{"compound": "4H-SiC", "space_group": "P63mc", "system": "Rh on Si's site, 4H polytype, charge 0, spin 1/2, on the hexagonal site of Si, about Cs symmetry, nucleus: C with 3 Si at 1.86 to 1.89 Å and 1 Rh at 1.98 Å, 1.98 Å from the atom with the most spin", "method": "HSE", "smallest-magnitude principal component of the carbon-13 HFC tensor [MHz]": -4.32, "middle principal component of the carbon-13 HFC tensor (ordered by magnitude) [MHz]": -5.38, "principal ¹³C hyperfine coupling constant of largest magnitude [MHz]": 12.7, "core contribution to A_iso(¹³C) [MHz]": -4.89}